O vacancy with 2 H atoms added near the interface between Al2O3 and Ge(001), interface 1 (upper Ge(001) against Al2O3) + 0.4 Å into a-Al2O3 by HISS (remark: one site in one model; shallow levels aren't counted; the passivant doesn't stay bonded at the defect; includes a wider rearrangement of the stack; its rebonding leaves an atom further out short of a bond) => stable charge with the Fermi level at the VBM of Ge 2 e, stable charge with the Fermi level at the CBM of Ge 0.00 e